With binary-encounter-Bethe (BEB) theory on Hartree-Fock orbitals with an ωB97M-V threshold, we obtain for gaseous ReBr2 (name: rhenium dibromide) (remark: not checked against measurements; Hartree-Fock's electronic state may differ from DFT's) a total cross section for ionization by electron impact at 70 eV of 12.9 Å², a total cross section for ionization by electron impact at 100 eV of 12.2 Å², a total cross section for ionization by electron impact at 200 eV of 9.28 Å², a total cross section for ionization by electron impact at 500 eV of 5.30 Å² and a total cross section for ionization by electron impact at 1000 eV of 3.18 Å².